[r2SCAN] fluorite-type Sn2Pt, (110) slab, 6.8 Å film: γ_surf = 0.72 J/m²
[r2SCAN] CuO (space group P4_2/mmc, no. 131), Te replacing Cu (TeCu), 1 in 16: substitution energy = 1.12 eV
[r2SCAN] ZnRuHf2 (space group P4/mmm, no. 123), (110) slab, 13.6 Å film: γ_surf = 1.93 J/m²
[r2SCAN] Ta2Nb2CN3 (space group P-3m1): near-Fermi-level density of states (DOS, window half-width ≈ 0.2 eV) = 0.369 states/eV per atom
[MACE-MPA-0 (machine-learned potential)] PdV5Nb3 (space group Imm2, no. 44): Hill-averaged shear modulus G_H = 38.59 GPa, E_Hill = 107.9 GPa, maximum zone-centre phonon frequency ω_max of the modelled cell = 225.3 cm⁻¹, excess enthalpy over a mechanical mixture of I4/mmm Nb8Pd and I4/mmm V8Pd = 33.14 meV atom⁻¹, Hill-averaged Poisson ratio = 0.398, v_L (polycrystal) = 5.419 km/s
[N12] La2GaAl5 (space group Amm2), (010) surface, 9.9 Å film (remark: doubtful): near-Fermi-level density of states (DOS, window half-width ≈ 0.2 eV) = 0.644 states/eV per atom
[HSE06] WGeAs (space group C2/m, no. 12), (010) slab, 6.5 Å film: work function φ = 4.95 eV
[HSE12] Mn2Ag2AsS6 (space group C2/m), (110) surface, 5.1 Å film (remark: not the ground state): largest local spin magnetic moment μ_spin = 4.037 μB
[HSE06] Pb3SnSe2Te2 (space group R3m), neutral Te-on-Se antisite (next to 6 Pb), 32-atom cell: computed max. energy gap near E_F = 0.676 eV, computed occupied-unoccupied gap = 0.676 eV
[r2SCAN] Al3Ga2Sc3N8 (space group P3m1, no. 156), Zn replacing Ga (ZnGa) (site 2 of 2), 1 in 6: unit cell dimension a = 3.272 angstrom, unit-cell edge length c = 20.93 angstrom, average bond length at the dopant site (4 nearest neighbors) = 2.043 angstrom, relative change in volume per atom = 0.234 %
[r2SCAN+rVV10+SOC] Nb4Ta2CN5 (space group P-6m2, no. 187), neutral interstitial N (N_i), 48-atom cell, from the pure elements (remark: doubtful: it includes the strain energy of another functional's geometry): defect formation enthalpy ΔH_f = 2.40 eV
[r2SCAN] Ag2Ca4CN (space group Amm2, no. 38): density ρ = 3.948 g/cc, mean nearest-neighbour distance = 2.551 angstrom, unit cell dimension a = 4.984 angstrom, lattice parameter b = 3.554 angstrom, unit-cell edge length c = 19.09 angstrom, average distance from N to its 6 nearest neighbors = 2.455 angstrom
[PET-MAD-S 1.6+D3(BJ) (machine-learned potential)] GaAlGe2S6 (space group P312, no. 149): Hill-averaged shear modulus G_H = 21.12 GPa, E_Hill = 54.06 GPa, maximum zone-centre phonon frequency ω_max of the modelled cell = 404.8 cm⁻¹, excess enthalpy over a mechanical mixture of P-31m AlGeS3 and P-31m GaGeS3 = 0.422 meV atom⁻¹, Hill-averaged Poisson ratio = 0.280
[PBEsol] Sn2Ag3Au7 (space group P2/m, no. 10), In replacing Sn (InSn), 1 in 4: near-Fermi-level density of states (DOS, window half-width ≈ 0.4 eV) = 0.346 states/eV per atom
[HSE06] Mg3TiRh4 (space group R-3m), (11-20) surface, 10.9 Å film: work function φ = 4.14 eV
[PBEsol] Hg2MgSeTe2 (space group Cm, no. 8), (010) slab, 6.8 Å film: CBM depth below vacuum = 4.00 eV
[MGGAC] Li3BrI2 (space group Imm2), (100) surface, 10.9 Å film: computed direct band gap = 5.804 eV
[PBEsol] AlGa4As3Sb2 (space group R3m, no. 160): volume per atom = 25.2 Å^3/atom
[MACE-MPA-0 (machine-learned potential)] Zn2CuAg (space group R-3m, no. 166): elastic stiffness coefficient c44 = 28.46 GPa, Hill-averaged Poisson ratio = 0.355, v_L (polycrystal) = 3.962 km/s, transverse sound velocity v_t of the polycrystalline aggregate = 1.878 km/s, Debye temperature from elastic constants = 256.0 K
[MACE-MPA-0 (machine-learned potential)] CaO2 (space group Pna21), (100) surface, 10.5 Å film: γ_surf = 1.30 J/m²
[HSE12s] Hf4C2AsTe (space group P-6m2, no. 187), (11-20) slab, 5.1 Å film (remark: doubtful: it includes the strain energy of another functional's geometry): γ_surf = 2.06 J/m²
[PBEsol] NiRh4Si2 (space group R-3m, no. 166), Ge replacing Si (GeSi), 1 in 8: near-Fermi-level density of states (DOS, window half-width ≈ 0.4 eV) = 0.824 states/eV per atom
[PBEsol+DMFT] Al2FeBiO6 (space group R3, no. 146), neutral Al vacancy defect (VAl) (site 2 of 2), 40-atom cell (remark: not the ground state): largest long-lived d-shell local moment in the paramagnetic state = 4.706 μB, maximum short-time (τ = 0) d-shell moment = 4.733 μB
[r2SCAN] Ni8CoFe2Mn (space group P4/mmm, no. 123): near-Fermi-level density of states (DOS, window half-width ≈ 0.4 eV) = 0.564 states/eV per atom, spin polarisation of the electronic states near the Fermi level = -46.38 %, largest local spin magnetic moment μ_spin = 3.546 μB
[r2SCAN] TaTi (space group P4/mmm, no. 123), neutral Ta vacancy defect (VTa) (14-fold site), 32-atom cell: maximum atomic displacement in the host lattice = 0.341 angstrom
[r2SCAN] Ti6In2O (space group P-3m1), (10-10) surface, 5.1 Å film: mean nearest-neighbour distance = 2.266 angstrom, separation of the film's two opposite outermost atomic planes = 3.481 angstrom, separation of the closest pair of atoms = 2.029 angstrom
[HSE06] SnMo2WS8 (space group P3m1, no. 156), neutral O in an interstitial position (O_i), 36-atom cell: near-Fermi-level density of states (DOS, window half-width ≈ 0.4 eV) = 0.039 states/eV per atom
[r2SCAN+D3(BJ)] HfS2 (space group R-3m, no. 166), nanosheet, 1 layer: cleavage energy E_cl = 0.30 J/m²
[BLYP] Pt4PdMn (space group C2/m, no. 12) (remark: not the ground state): near-Fermi-level density of states (DOS, window half-width ≈ 0.4 eV) = 1.170 states/eV per atom, spin polarisation of the electronic states near the Fermi level = 19.70 %, largest local spin magnetic moment μ_spin = 3.687 μB
[PET-MAD-S 1.6 (machine-learned potential)] Al3V2 (space group C2/m, no. 12): volume per atom = 14.5 Å^3/atom
[r2SCAN] SnPd9Hf2 (space group P4/mmm, no. 123), Zr replacing Hf (ZrHf), 1 in 4: near-Fermi-level density of states (DOS, window half-width ≈ 0.4 eV) = 0.168 states/eV per atom
[r2SCAN] Sn5Ga3Ba2 (space group P-4m2, no. 115), neutral Sn vacancy defect (VSn) (site 3 of 4), 30-atom cell, from the pure elements: defect formation enthalpy ΔH_f = -0.08 eV